Simulation summary

AuAlS2 (P2/c)
functional: r2SCAN meta-GGA
volume: 19 Å3/atom

UPdGa (P-62m, hexagonal)
functional: MACE-MPA-0 (machine-learned potential)
volume: 20 Å3/atom